Computed values

NbReMo$_2$Se$_8$ (space group Imm2, no. 44)
functional: DFT-r2SCAN
theoretical smallest direct gap: 1.294 eV

ZnP$_4$ (space group P2$_1$/c, no. 14), at the lattice parameters of CdP$_4$
functional: SevenNet-l3i5 (machine-learned potential)
bulk modulus: 24 GPa

Ti$_2$NF$_2$Cl (space group Pmmm, no. 47)
functional: AM05
theoretical band gap: 0.00 eV

AuCu3-type YSn3 (space group Pm-3m)
functional: DFT-PBE
bulk modulus: 57 GPa

MnFePd$_3$Ni$_3$ (space group P4mm, no. 99)
functional: MACE-MPA-0 (machine-learned potential)
bulk modulus: 169 GPa

CdI2-type SnSe$_2$, uniaxial [1$\bar{1}$00] strain of +1.5%
functional: HSE06@PBE
theoretical band gap: 0.82 eV
experiment: unstrained SnSe2 (P-3m1): band gap 1.02 eV

rock-salt PbSe (space group Fm$\bar{3}$m, no. 225), ε$_{biax}$ = +2% in the (001) plane
functional: PET-MAD-S 1.6 (machine-learned potential)
energy relative to the unstrained cell: 8.529 meV/atom
mean in-plane stress, positive in tension: 2.167 GPa

beta-SiC, ε$_{biax}$ = +1% in the (001) plane
functional: Tersoff (force field)
energy relative to the unstrained cell: 2.672 meV/atom
mean in-plane stress, positive in tension: 4.091 GPa